1. (111) face of silicon whose topmost atoms each carry a single hydrogen atom, C atom (in C2H5; bonded to 3 H and C) of reacted C2H4 (turned into C2H5 (with H from the slab, on Si)), coverage 0.87 per nm²: HSE06 ΔSCF on r²SCAN+rVV10 geometries (remark: other products may be lower) C 1s core-electron binding energy (CEBE) from the adsorbate-free substrate's vacuum level on a scale anchored to one measured line 289.39 eV
2. hydroxylated α-Al2O3(0001), with 15.3 bridging OH per nm², C atom (bonded to 3 H and Al) of intact adsorbed AlMeCl2, coverage 0.73 per nm²: HSE06 ΔSCF on r²SCAN+rVV10 geometries (remark: its lab check passed, but had no case like this) C 1s core-electron binding energy (CEBE) from the adsorbate-free substrate's vacuum level on a scale anchored to one measured line 287.79 eV
3. a-SiO2 functionalized with OH at 4.1 groups/nm², C atom (in a molecule with no bond to the surface; bonded to O and Mo; one of 6 alike) of intact adsorbed Mo(CO)6, coverage 0.69 per nm²: PBEsol ΔSCF on r²SCAN+rVV10 geometries (remark: its lab check passed, but had no case like this; one small patch, and a learned potential made the glass; the surface is metastable, as it has a lower form) C 1s core-electron binding energy (CEBE) from the adsorbate-free substrate's vacuum level on a scale anchored to one measured line 292.74 eV
4. bare Ru(0001), C atom (in C4H9S; bonded to 2 H, C and S) of reacted BuSH (split into C4H9S (on Ru) and H (on Ru)), coverage 0.99 per nm²: PBEsol ΔSCF on r²SCAN+rVV10 geometries (remark: its lab check passed, but had no case like this; other products may be lower) C 1s binding energy (referenced to the Fermi level, calibrated to one measured line) 284.90 eV
5. Mo(110), with half a layer of O in threefold hollows (2×1), C atom (bonded to 2 H and 2 C; one of 2 alike) of intact adsorbed BuNH2, coverage 0.89 per nm²: r²SCAN ΔSCF on r²SCAN+rVV10 geometries (remark: its lab check passed, but had no case like this; the hole is probably overscreened in this small cell) C 1s binding energy (referenced to the Fermi level, calibrated to one measured line) 285.10 eV
6. Ir(111)-(2×2)-O (θ = 1/4, fcc sites), C atom (in C9H15Pt; bonded to 3 C and Pt) of the adsorbed product of the step Pt(MeCp)Me3 → C9H15Pt* + H* (Pt(MeCp)Me3 dissociates at a C-H bond of the ring's methyl), coverage 0.98 per nm²: r²SCAN ΔSCF on r²SCAN+rVV10 geometries (remark: its lab check passed, but had no case like this; the product may have lower forms) C 1s binding energy (referenced to the Fermi level, calibrated to one measured line) 284.53 eV
7. clean monoclinic HfO2(-111) surface, C atom (bonded to 2 H, O and C) of intact adsorbed EtOH, coverage 0.76 per nm²: PBEsol ΔSCF on r²SCAN+rVV10 geometries (remark: its lab check passed, but had no case like this) C 1s core-electron binding energy (CEBE) from the adsorbate-free substrate's vacuum level on a scale anchored to one measured line 291.84 eV
8. bare amorphous InGaZnO4, C atom (bonded to H, 2 C and Zr; one of 5 alike) of intact adsorbed ZrCp(NMe2)3, coverage 0.86 per nm²: r²SCAN ΔSCF on r²SCAN+rVV10 geometries (remark: its lab check passed, but had no case like this; one small patch, and a learned potential made the glass; at best metastable, as a reacted form is lower) C 1s core-electron binding energy (CEBE) from the adsorbate-free substrate's vacuum level on a scale anchored to one measured line 290.74 eV
9. bare RuAl(110), C atom (bonded to 3 H and Si; one of 3 alike) of intact adsorbed SiMe3(NMe2), coverage 1.00 per nm²: r²SCAN ΔSCF on r²SCAN+rVV10 geometries (remark: its lab check passed, but had no case like this; the hole is probably overscreened in this small cell; a charge-transfer final state, so the main line may lie higher) C 1s binding energy (referenced to the Fermi level, calibrated to one measured line) 285.17 eV